Calculated properties

At the G0W0+BSE level, CuBC4N4 (space group P-43m) (-1.6% biaxial strain in the (001) plane) shows a binding energy of the lowest Q = 0 exciton of 1.542 eV, a lowest bright exciton energy of 3.791 eV and an index of refraction at 589 nm (excitons included) of 1.915.
At the r2SCAN level, Zn2Ag2LaMg (space group P-3m1) shows a volume per atom of 20.9 Å3/atom.